Calculated properties

Q: What does HSEsol give for Hf3Ru2Ni (#139) (I4/mmm chemical order, 67% hetero-pairs)?
A: The density of states within about 0.4 eV of the Fermi energy is 0.465 states/eV per atom.

Q: What does GGA-PBEsol give for antifluorite magnesium stannide?
A: The calculated bandgap is 0.00 eV.
As measured, Mg2Sn (Fm-3m) has a band gap of 0.35 eV (antifluorite, at 0 K).

Task: estimate the MACE-MPA-0 (machine-learned potential) result for Ga3In4As4Sb3 (#160) (remark: without LO-TO splitting).
Answer: highest Γ-point phonon frequency 227 1/cm

Task: estimate the HSE06 hybrid DFT result for SrGeP2O8 (#12) (+2.4% (001) biaxial strain).
Answer: calculated bandgap 6.02 eV

Task: estimate the r2SCAN meta-GGA result for BaAl2ZrO6 (#14).
Answer: atomic volume 13.7 A^3/atom

Task: estimate the HSE06 hybrid DFT result for ordered LaSc1.5Ga0.5N3 (#6).
Answer: calculated minimum direct band gap 1.095 eV

Task: estimate the PET-OMat-S (machine-learned potential) result for Ti4Ir2Si3Ge (Cm).
Answer: atomic volume 15.0 A^3/atom

Q: What does PET-OMat-S (machine-learned potential) give for ordered Sn0.5Ge0.5Si2N4 (#82)?
A: The lowest zone-center optical phonon frequency (negative if imaginary) is 151.1 1/cm.

Task: estimate the HSE06 hybrid DFT result for PtSe (#166) (remark: doubtful: it includes the strain energy of another functional's geometry).
Answer: heat of formation -0.36 eV per atom

Task: estimate the MACE-MPA-0 (machine-learned potential) result for ordered Mo0.5W0.5IrCo2 (#38).
Answer: heat of formation -0.14 eV per atom

Task: estimate the r2SCAN meta-GGA result for RbNCO (#160) (keeping the KNCO lattice).
Answer: lowest zone-center optical phonon frequency (negative if imaginary) 150.6 1/cm, average high-frequency dielectric constant 2.153, directionally averaged long-wavelength refractive index 1.467 and ne − no 0.224

Q: What does SevenNet-0 (machine-learned potential) give for Ti6MoCo5 (#71) (remark: without LO-TO splitting)?
A: The highest Γ-point phonon frequency is 253 1/cm.